Simulation summary

DFT-HSE06 run on V_O defect in the interface region of a-Al2O3 on a-In3GaZn2O8, 5.4 Å into the amorphous In3GaZn2O8 from interface 1, at a site bonded to 3 In + 1 Zn (remark: one site in one model; one charge is only metastable; the glass itself may hold the carrier; not converged with the cell's size; a charge may be bound only by the small cell; this method missed its lab check) finished: (+1/0) charge transition level above the VBM of amorphous In3GaZn2O8 = 2.33 eV, EC − Et (+1/0, a-In3GaZn2O8) = -0.07 eV, (+1/0) charge transition level above the VBM of amorphous Al2O3 = 2.20 eV, EC − Et (+1/0, a-Al2O3) = 3.24 eV
DFT-HSE06 run on V_O defect in the interface region of a-HfO2 on a-In3GaZn2O8, 2.8 Å into the amorphous In3GaZn2O8 from interface 2, at a site bonded to 3 In + 1 Zn (remark: one site in one model; a metastable level; the glass itself may hold the carrier; this method missed its lab check) finished: (+1/0) charge transition level above the VBM of amorphous In3GaZn2O8 = 2.12 eV, EC − Et (+1/0, a-In3GaZn2O8) = 0.15 eV, (+1/0) charge transition level above the VBM of amorphous HfO2 = 2.19 eV, EC − Et (+1/0, a-HfO2) = 3.36 eV